- Ca1 Mg1 O7 Si2 Sr1 in No. 4: diffusion Monte Carlo on cohesion (with LDA's fixed nodes) cohesive energy E_coh from diffusion quantum Monte Carlo 6.106 eV atom⁻¹
- Mg2 N3 Sb1 in No. 12: diffusion Monte Carlo on cohesion (with LDA's fixed nodes) cohesive energy E_coh from diffusion quantum Monte Carlo 3.92 eV atom⁻¹
- Cs1 F2 O2 P1 in No. 62: diffusion Monte Carlo on cohesion (with LDA's fixed nodes) cohesive energy E_coh from diffusion quantum Monte Carlo 4.67 eV atom⁻¹
- K1 O6 Sb1 Te1 in No. 74: diffusion Monte Carlo on cohesion (with LDA's fixed nodes) cohesive energy E_coh from diffusion quantum Monte Carlo 3.88 eV atom⁻¹
- Ba1 P8 in No. 2: diffusion Monte Carlo on cohesion (with LDA's fixed nodes) cohesive energy E_coh from diffusion quantum Monte Carlo 3.57 eV atom⁻¹
- LiBF4 in P3121: diffusion Monte Carlo on cohesion (with LDA's fixed nodes) cohesive energy E_coh from diffusion quantum Monte Carlo 5.11 eV atom⁻¹
- Suzuki-type Li6MgBr8: diffusion Monte Carlo on cohesion (with LDA's fixed nodes) cohesive energy E_coh from diffusion quantum Monte Carlo 3.28 eV atom⁻¹
- Ba4 O5 Sr1 in No. 87: diffusion Monte Carlo on cohesion (with LDA's fixed nodes) cohesive energy E_coh from diffusion quantum Monte Carlo 5.14 eV atom⁻¹
- cubic perovskite SrSiO3: diffusion Monte Carlo on cohesion (with LDA's fixed nodes) cohesive energy E_coh from diffusion quantum Monte Carlo 5.98 eV atom⁻¹
- O1 Sr3 Te2 in No. 62: diffusion Monte Carlo on cohesion (with LDA's fixed nodes) cohesive energy E_coh from diffusion quantum Monte Carlo 4.43 eV atom⁻¹
- Ba3(PO4)2 in R-3m: diffusion Monte Carlo on cohesion (with LDA's fixed nodes) cohesive energy E_coh from diffusion quantum Monte Carlo 5.80 eV atom⁻¹
- Br1 Li1 O2 Te1 in No. 11: diffusion Monte Carlo on cohesion (with LDA's fixed nodes) cohesive energy E_coh from diffusion quantum Monte Carlo 3.43 eV atom⁻¹
- P2 Se6 Zr1 in No. 146: diffusion Monte Carlo on cohesion (with LDA's fixed nodes) cohesive energy E_coh from diffusion quantum Monte Carlo 3.692 eV atom⁻¹
- dimer-phase Cs3Sb2I9: diffusion Monte Carlo on cohesion (with LDA's fixed nodes) cohesive energy E_coh from diffusion quantum Monte Carlo 2.38 eV atom⁻¹
- As2Te2Se in R-3m: diffusion Monte Carlo on cohesion (with LDA's fixed nodes) cohesive energy E_coh from diffusion quantum Monte Carlo 2.61 eV atom⁻¹
- Li2BeSiO4 in Pc: diffusion Monte Carlo on cohesion (with LDA's fixed nodes) cohesive energy E_coh from diffusion quantum Monte Carlo 5.69 eV atom⁻¹
- α-BaAlF5: diffusion Monte Carlo on cohesion (with LDA's fixed nodes) cohesive energy E_coh from diffusion quantum Monte Carlo 5.56 eV atom⁻¹
- Mg4 S1 Se2 Te1 in No. 115: diffusion Monte Carlo on cohesion (with LDA's fixed nodes) cohesive energy E_coh from diffusion quantum Monte Carlo 3.526 eV atom⁻¹
- MgAl2S4 in Fd-3m: diffusion Monte Carlo on cohesion (with LDA's fixed nodes) cohesive energy E_coh from diffusion quantum Monte Carlo 4.30 eV atom⁻¹
- K1 Rb1 S1 in No. 62: diffusion Monte Carlo on cohesion (with LDA's fixed nodes) cohesive energy E_coh from diffusion quantum Monte Carlo 2.83 eV atom⁻¹
- orthorhombic MgSiN2 in Pna21: diffusion Monte Carlo on cohesion (with LDA's fixed nodes) cohesive energy E_coh from diffusion quantum Monte Carlo 5.35 eV atom⁻¹
- As1 Cl4 Cs1 in No. 57: diffusion Monte Carlo on cohesion (with LDA's fixed nodes) cohesive energy E_coh from diffusion quantum Monte Carlo 2.83 eV atom⁻¹
- C6H5N3 in No. 14: diffusion Monte Carlo on cohesion (with LDA's fixed nodes) cohesive energy E_coh from diffusion quantum Monte Carlo 5.09 eV atom⁻¹
- F1 N1 Zr1 in No. 14: diffusion Monte Carlo on cohesion (with LDA's fixed nodes) cohesive energy E_coh from diffusion quantum Monte Carlo 6.70 eV atom⁻¹